First-principles data

With MACE-MPA-0 (machine-learned potential), we obtain for Y2ScInN4 [P4/mmm] (+3% biaxial strain in the (001) plane, other dimensions held) an energy relative to the unstrained structure of 25.84 meV per atom and a direction-averaged in-plane stress σ_ip (positive for tension) of 9.288 GPa. Calculations on rhombohedral In2Al5As6Sb [R3m, #160] ((0001) biaxial strain, ε = -1.5%) with MACE-MPA-0+D3(BJ) (machine-learned potential) yield an energy relative to the unstrained structure of 4.701 meV per atom and a direction-averaged in-plane stress σ_ip (positive for tension) of -2.048 GPa. With Hartree-Fock, we obtain for chalcopyrite ZnGeAs2 [I-42d, #122] ((001) biaxial strain, ε = +3.6%) an energy relative to the unstrained structure of 22.86 meV per atom and a direction-averaged in-plane stress σ_ip (positive for tension) of 4.180 GPa. Calculations on cubic NaYRuH6 [F-43m, #216] ((111) biaxial strain, ε = -0.8%) with vdW-DF-cx yield an energy relative to the unstrained structure of 0.572 meV per atom and a direction-averaged in-plane stress σ_ip (positive for tension) of -1.230 GPa. With r2SCAN, we obtain for tetragonal LiZnPO4 [I-4, #82] (ε_[100] = -1%, uniaxial) an energy relative to the unstrained structure of 0.208 meV per atom and a σ_uniaxial (tensile > 0) of -0.558 GPa. Calculations on orthorhombic Ga3NP2 [Imm2, #44] ((001) biaxial strain, ε = -0.8%) with MACE-MPA-0+D3(BJ) (machine-learned potential) yield an energy relative to the unstrained structure of 0.706 meV per atom and a direction-averaged in-plane stress σ_ip (positive for tension) of -0.848 GPa. With PET-MAD-S 1.6 (machine-learned potential), we obtain for zinc-blende BN (ε_[001] = +2%, uniaxial) an energy relative to the unstrained structure of 4.865 meV per atom and a σ_uniaxial (tensile > 0) of 13.37 GPa. With PBEsol+D3(BJ), we obtain for alpha-AgGaO2 [R-3m] (+1.5% shear strain between [11-20] and [0001]) an energy relative to the unstrained structure of 0.110 meV per atom and a shear stress σ_s of 0.200 GPa.